| compound | space group | case | functional | total magnetic moment per atom [Bohr magnetons per atom] |
|---|---|---|---|---|
| K2CoF2Br2 | C2/m, no. 12 | +2% biaxial strain in the (001) plane | r²SCAN | 0.43 |